DFT results

- alpha-Al₂O₃, magnesium incorporated on the aluminum sublattice, charge +1, spin 1, about C1 symmetry, nucleus: O with 4 Al at 1.87 to 2.02 Å, 2.48 Å from the atom with the most spin: HSE06 ¹⁷O A-tensor eigenvalue of smallest magnitude 3.13 MHz, ¹⁷O HFC principal value A_ii (second largest in magnitude) 3.23 MHz, oxygen-17 hyperfine interaction tensor eigenvalue farthest from zero -34.6 MHz, core spin-polarisation contribution to A_iso(¹⁷O) 10.5 MHz